Simulation summary

Crystal; Symmetry; System; Functional; Lowest zone-center optical phonon frequency (negative if imaginary) [cm⁻¹]
PdAuIn2; P-3m1; -3% biaxial strain in the (0001) plane; LDA; 108.3